Computed values

Zr4W4Al3Ga (#38), in the Zr4Nb4Al3Ga lattice | HSE12+SOC | density of electronic states g(E) within roughly 0.4 eV on either side of the Fermi level 0.387 states/eV per atom
ZnPSeS2 (C2/m) | HSE06+D3 | cell parameter a 6.109 Å | b 10.39 Å | lattice parameter c 7.020 Å | density 3.726 g/cc | average nearest-neighbour interatomic distance 2.158 Å | interaxial angle β in the conventional cell 106.6 deg
GaAlNAs (#9) | HSE | average electron effective mass 0.20 m_e
marcasite-type iron diselenide, at a pressure of 4 GPa | GGA-PBEsol (remark: without LO-TO splitting) | highest-frequency Γ mode without LO–TO splitting 342 cm^-1